Cd$_2$BiAg$_3$O$_6$ (space group C2/m) / GW (G₀W₀@HSE06) / quasiparticle weight at valence top: 0.77 / quasiparticle weight at conduction bottom: 0.81
CuHg2GaS4 (space group I-4) / GW (G₀W₀@HSE06) / quasiparticle weight at valence top: 0.74 / quasiparticle weight at conduction bottom: 0.79
CdCu$_2$GeTe$_3$Se (space group Cm) / GW (G₀W₀@HSE06) / quasiparticle weight at valence top: 0.75 / quasiparticle weight at conduction bottom: 0.77
Hf$_2$Lu$_2$O$_7$ (space group C2/m) / GW (G₀W₀@r2SCAN) / quasiparticle weight at valence top: 0.78 / quasiparticle weight at conduction bottom: 0.86
half-Heusler NiScSb / GW (G₀W₀@r2SCAN) / quasiparticle weight at valence top: 0.75 / quasiparticle weight at conduction bottom: 0.71
ordered Ga$_{0.875}$Al$_{0.125}$Sb (space group F$\bar{4}$3m) / GW (G₀W₀@r2SCAN) / quasiparticle weight at valence top: 0.77 / quasiparticle weight at conduction bottom: 0.78 / computed band gap with spin-orbit coupling: 0.71 eV
chalcostibite CuSbS$_2$ / GW (G₀W₀@r2SCAN) / quasiparticle weight at valence top: 0.70 / quasiparticle weight at conduction bottom: 0.78
GaCuSr$_2$O$_3$S (space group P4/nmm) / GW (G₀W₀@r2SCAN) / quasiparticle weight at valence top: 0.74 / quasiparticle weight at conduction bottom: 0.82